r2SCAN molecular dynamics gives the recoil ejection of Al from the surface of fluorinated α-Al2O3(0001) (15.3 bridging F nm⁻²) (kick along the outward normal to the Al atom, which has 6 Al-O bonds to the surface and lies 2.89 Å below the highest atom, 1.37 nm² cell at 0 K) (remark: not checked against measurements) an est. post-escape outward K.E. of AlF3 (recoil energy 16.96 eV) of 0.71 eV, an est. post-escape outward K.E. of AlF3 (recoil energy 18.08 eV) of 1.63 eV, an est. post-escape outward K.E. of AlF3 (recoil energy 23.34 eV) of 3.35 eV and an est. post-escape outward K.E. of AlF3 (recoil energy 25.47 eV) of 3.49 eV.